DFT results

r²SCAN run on amorphous In-Ga-Zn-O (In:Ga:Zn = 2:2:1), O atom (bonded to 2 In, 1 Ga and 1 Zn; to 1 In, 1 Ga and 1 Zn without the defect; 3.71 Å from the defect) at interstitial H (charge +1; as a hydroxyl; nearest metals Ga at 2.2 Å, Ga at 2.5 Å, Ga at 2.7 Å, In at 2.8 Å and Ga at 3.3 Å) (remark: not checked against measurements; a learned potential made the glass; without the cell's charged background, about 0.2 eV higher per unit of positive charge; with the core hole its sign may differ) finished: initial-state O 1s binding-energy shift (relative to its element's mean in the defect-free film) = 0.17 eV, initial-state O 1s binding-energy shift (relative to the same atom without the defect) = 0.11 eV